Calculations on BiAs3Sb4Se6Te6 (Pm) with DFT-HSE06 (remark: doubtful: it includes the strain energy of another functional's geometry) yield a mixing energy relative to Bi2Sb2Se3Te3 and As2Sb2Se3Te3 in the Cm structure of 15.52 meV per atom.